binary-encounter-Bethe (BEB) theory on Hartree-Fock orbitals with an ωB97M-V threshold gives gaseous TeMe(NEt2) (name: (diethylamido)(methyl)tellurium) (remark: not checked against measurements) a total electron-impact ionization cross section at 50 eV of 20.2 Å², a total electron-impact ionization cross section at 70 eV of 21.0 Å², a total electron-impact ionization cross section at 100 eV of 20.1 Å², a total electron-impact ionization cross section at 200 eV of 15.6 Å², a total electron-impact ionization cross section at 500 eV of 8.98 Å² and a total electron-impact ionization cross section at 1000 eV of 5.40 Å².
LAK on r2SCAN geometries gives an O atom (bonded to 2 In and 1 Zn; to 2 In and 2 Zn without the defect; 1.57 Å from the defect) at interstitial H (charge -1; as a hydroxyl; nearest metals Zn at 2.6 Å, In at 2.6 Å, In at 2.9 Å, In at 2.9 Å and In at 3.0 Å) in amorphous In-Ga-Zn-O (In:Ga:Zn = 2:1:2) (remark: such values missed their lab check; a learned potential made the glass; it may ionize in a larger cell; metals trap two of the electrons, and in HSE06 such forms are almost never as stable as charge +1) a quadrupole coupling C_Q of ¹⁷O of 2.21 MHz.
DFT (r2SCAN) predicts that an O atom (bonded to 1 In and 3 Zn; to 1 In and 4 Zn without the defect; 3.05 Å from the defect) at an O vacancy holding one H (charge +1; as H on metal; the missing O was bonded to 1 In and 3 Zn; nearest metals In at 1.8 Å, Zn at 2.1 Å, Zn at 2.2 Å, Zn at 2.2 Å and In at 3.3 Å) in amorphous In-Zn mixed oxide with a molar In-to-Zn ratio of 1:3 (remark: such values missed their lab check; a learned potential made the glass) has a quadrupole coupling C_Q of ¹⁷O of 2.98 MHz and a field-gradient asymmetry η of 0.19.
harmonic transition-state theory on optB88-vdW//rev-vdW-DF2 gives the dissociation of adsorbed CH3CH2I into adsorbed C2H5 and I on CO-precovered Rh(111) (9.9 CO per nm²) (surface cell area 1.01 nm²) (remark: the same calculation in rev-vdW-DF2 missed its lab check on clean surfaces' barriers; any barrier to entering the layer is left out) a log10 of the reaction probability per collision from the gas (300 °C, if the layer doesn't block it) of -4.6.
DD-r2SCAN predicts that the magnesium-hafnium pair (MgAl–HfAl) in theta-Al2O3 (lowest-energy configuration for each charge state) (remark: not checked against measurements) has a lowest principal value of the elastic dipole (positive if it expands the crystal) (charge 0) of 18.9 eV, a middle principal value of the elastic dipole (positive if it expands the crystal) (charge 0) of 22.2 eV and a highest principal value of the elastic dipole (positive if it expands the crystal) (charge 0) of 23.6 eV.
HSE06 on r2SCAN geometries gives an O atom (bonded to 3 Ga and 1 Zn at 1.88 to 2.20 Å) in amorphous Ga-Zn oxide (Ga:Zn = 2:1) (defect-free, quenched sample 5) (remark: such values missed their lab check; a learned potential made the glass) a quadrupole coupling C_Q of ¹⁷O of 3.55 MHz.
HISS predicts that substitutional La on an Si site near the amorphous La2O3/amorphous SiO2 interface (d = 3.0 Å from interface 1 into a-SiO2, local coordination 4 × O) (remark: one site in one model; shallow levels aren't counted; includes a wider rearrangement of the stack) has a stable charge across the gap of amorphous La2O3 of -1 e.
HISS predicts that interstitial H in a non-crystalline In-Ga-Zn mixed oxide (In:Ga:Zn = 1:3:2 by moles of metal) (168-atom model no. 2, EF = E_CBM, chemical potential from ½H2) (remark: a learned potential made the glass; not checked against measurements) has a formation energy at the most stable site (charge -1, counting only the hydride at -1) of 0.18 eV.